We ran DFT (PBEsol) on the band of the O-H stretch of OH bonded to Si (one mode per cell) at the reacting site after the step O-H* + Hf(OiPr)4 → O-Hf(OiPr)3* + iPrOH on α-cristobalite SiO2(101) surface with 4.9 single silanol groups per nm² (1.6 nm² cell) (remark: such values missed their lab check in r2SCAN+rVV10; another conformer than in r2SCAN+rVV10; the product may have lower forms) and found that its harmonic normal-mode frequency is 3640 1/cm.

When P on N's site next to a vacancy of N in wurtzite GaN (P63mc) (charge -1, Cs symmetry, local vibrational mode: the highest of 3, mainly a stretch of Ga-P, in a phonon gap) is calculated with RPBE at r2SCAN's lattice (remark: its lab check passed, but had no case like this), the mode frequency (harmonic) is 448 1/cm.

When the band of the symmetric N-H stretch of weakly hydrogen-bonded NH2 bonded to Si (2 modes per cell) at the reacting site after the step N-MoF5* + NH3 → N-MoF4(NH2)* + HF (earlier: MoF6 binds at N-H and loses F as HF; one surface proton had also moved) on β-Si3N4(0001) surface terminated with 6.0 NH2 and 6.0 NH per nm² (1.5 nm² cell) is calculated with rev-vdW-DF2 (remark: such values missed their lab check in r2SCAN+rVV10; the product may have lower forms), the intensity-weighted harmonic frequency ΣI_iω_i/ΣI_i is 3398 1/cm.

We ran RPBE at r2SCAN's lattice on the (Zr(Hf) + C(O)) complex in polar orthorhombic hafnium oxide (Pca21) (charge -2, at a 4-fold site of O, C1 symmetry, local vibrational mode: the only one) (remark: its lab check passed, but had no case like this) and found that its mode frequency (harmonic) is 859 1/cm.

When the band of the bend of SiH bonded to three Si (4 modes per cell) beside the reacting site before the step SiH2Cl2(g) → SiH2Cl* + Cl* (at two bonded surface atoms (bare Ge and bare Ge)) on otherwise H-covered Si(110) (1.3 nm² cell) is calculated with r2SCAN+rVV10, the intensity-weighted harmonic frequency ΣI_iω_i/ΣI_i is 626 1/cm and the harmonic frequency of the deuterated isotopologue (D replacing H) is 468 1/cm.